Calculated properties

[MACE-MPA-0 (machine-learned potential)] Cu2ZnGeS2Se2 [C2]: V/N = 21 Å³ per atom